| compound | space group | system | method | remark | result |
|---|---|---|---|---|---|
| t-phase HfO2 (P42/nmc) with 6.25% Gd (cation-site basis) and 1.56% compensating O vacancies (O-site basis) | - | lattice-matched to the polar phase's (111) plane under +3% biaxial strain, own minimum-energy orientation, cation disorder from a single Hf30Gd2O63 SQS | r2SCAN+rVV10 | the tetragonal cell is distorted, and is tetragonal only on average | effective coordination number (ECN) of Gd 7.5; mean bond length around Gd 2.356 Å; effective coordination number (ECN) of Hf 6.4; mean bond length around Hf 2.132 Å; effective coordination number (ECN) of O 3.3; mean bond length around O 2.143 Å |
| O4SnZn2 | P4_122 | Ge-on-Sn substitution (GeSn), Δμi = 0 for all elements, relative to the elemental phases | r2SCAN with HSE06 band edges | not checked against measurements | E_form (EF at midgap) 0.06 eV; thermodynamically stable charge state at EF = E_VBM + Eg/2 0.00 e |